With the study of a defect (r²SCAN, against HSE06's band edges, with one trapped carrier's self-interaction removed), we obtain for interstitial H in Li2Ga2TiGeO8 in P212121 an E_form (mid-gap Fermi level, growth conditions favoring the defect) of 0.23 eV.

Calculations on the point defect H(i) in SiS (silicon monosulfide) in Cmcm with the study of a defect (r²SCAN+rVV10, against HSE06's band edges) yield an E_form (mid-gap Fermi level, growth conditions favoring the defect) of 1.76 eV.

Calculations on the point defect H(i) in WBSe3 in R3m with the study of a defect (r²SCAN+rVV10, against HSE06's band edges) yield an E_form (mid-gap Fermi level, growth conditions favoring the defect) of 1.78 eV.

With the study of a defect (r²SCAN+rVV10, against HSE06's band edges), we obtain for Mg on In's site in Ba2BiInS5 in Pnma an E_form (mid-gap Fermi level, growth conditions favoring the defect) of 0.01 eV.

With the study of a defect (r²SCAN, against HSE06's band edges, with one trapped carrier's self-interaction removed), we obtain for the point defect V(K) in KCl (potassium chloride) in Cmcm an E_form (mid-gap Fermi level, growth conditions favoring the defect) of -0.18 eV.

Calculations on the point defect As(Se) in SiSe2 (silicon diselenide) in I-42d with the study of a defect (r²SCAN+rVV10, against HSE06's band edges) yield an E_form (mid-gap Fermi level, growth conditions favoring the defect) of 0.94 eV.

With the study of a defect (r²SCAN, against HSE06's band edges, with one trapped carrier's self-interaction removed), we obtain for Zn on Ga's site in Ga4Rh2O9 in P-3c1 an E_form (mid-gap Fermi level, growth conditions favoring the defect) of 0.14 eV.

Calculations on the point defect Na(Ca) in Ca4CdO5 in C2/m with the study of a defect (r²SCAN, against HSE06's band edges) yield an E_form (mid-gap Fermi level, growth conditions favoring the defect) of -0.56 eV.

Calculations on the point defect P(S) in LuAgS2 in Pnma with the study of a defect (r²SCAN, against HSE06's band edges) yield an E_form (mid-gap Fermi level, growth conditions favoring the defect) of 1.31 eV.

With the study of a defect (r²SCAN, against HSE06's band edges, with one trapped carrier's self-interaction removed), we obtain for the point defect Zn(Ga) in chalcopyrite lithium gallium telluride an E_form (mid-gap Fermi level, growth conditions favoring the defect) of -0.04 eV.

With the study of a defect (r²SCAN, against HSE06's band edges, with one trapped carrier's self-interaction removed), we obtain for the point defect H(i) in brizziite (sodium antimonate) an E_form (mid-gap Fermi level, growth conditions favoring the defect) of -0.02 eV.

Calculations on interstitial H in MgBeSiC2 in P3m1 with the study of a defect (r²SCAN, against HSE06's band edges) yield an E_form (mid-gap Fermi level, growth conditions favoring the defect) of 1.92 eV.

Calculations on interstitial Cu in orthorhombic CaHfO3 in Pnma with the study of a defect (r²SCAN, against HSE06's band edges) yield an E_form (mid-gap Fermi level, growth conditions favoring the defect) of 3.09 eV and a mid-gap formation enthalpy ΔH_f of the Cu interstitial (Δμ_Cu = 0 relative to the element) of 3.09 eV.

With the study of a defect (r²SCAN+rVV10, against HSE06's band edges, with one trapped carrier's self-interaction removed), we obtain for the point defect B(C) in Tl2CS3 (thallium(I) trithiocarbonate) in C2/c an E_form (mid-gap Fermi level, growth conditions favoring the defect) of -0.37 eV.

With the study of a defect (r²SCAN+rVV10, against HSE06's band edges), we obtain for the point defect H(i) in NaAgSnTe2 in Pnma an E_form (mid-gap Fermi level, growth conditions favoring the defect) of 1.61 eV.

Calculations on the point defect Li(Mg) in Mg2Hg2OF6 in Fd-3m with the study of a defect (r²SCAN, against HSE06's band edges, with one trapped carrier's self-interaction removed) yield an E_form (mid-gap Fermi level, growth conditions favoring the defect) of 1.66 eV.

Calculations on interstitial H in Ag2MgGeTe4 in I-42m with the study of a defect (r²SCAN+rVV10, against HSE06's band edges) yield an E_form (mid-gap Fermi level, growth conditions favoring the defect) of 1.61 eV.

With the study of a defect (r²SCAN, against HSE06's band edges), we obtain for the point defect C(N) in Zn3Ga6AlGe3N13 in P63 an E_form (mid-gap Fermi level, growth conditions favoring the defect) of 2.19 eV.

With the study of a defect (r²SCAN+rVV10, against HSE06's band edges), we obtain for the point defect P(S) in Li2BeGaAlS5 in C2 an E_form (mid-gap Fermi level, growth conditions favoring the defect) of 1.41 eV.

With the study of a defect (r²SCAN, against HSE06's band edges), we obtain for the point defect Ni(Cu) in kesterite-type Li2CuPS4 an E_form (mid-gap Fermi level, growth conditions favoring the defect) of 0.84 eV.

Calculations on Ca on Nd's site in BaNd2Ir2H12Te in P-3m1 with the study of a defect (r²SCAN, against HSE06's band edges) yield an E_form (mid-gap Fermi level, growth conditions favoring the defect) of 1.02 eV.

Calculations on Te on I's site in Cs2AgI3 in Pnma with the study of a defect (r²SCAN+rVV10, against HSE06's band edges) yield an E_form (mid-gap Fermi level, growth conditions favoring the defect) of 1.10 eV.

With the study of a defect (r²SCAN+rVV10, against HSE06's band edges), we obtain for the point defect Mg(Al) in chalcopyrite silver aluminum disulfide in I-42d an E_form (mid-gap Fermi level, growth conditions favoring the defect) of 0.20 eV.

With the study of a defect (r²SCAN, against HSE06's band edges), we obtain for the point defect Sn(In) in In2SeS2 in Fddd an E_form (mid-gap Fermi level, growth conditions favoring the defect) of -0.11 eV.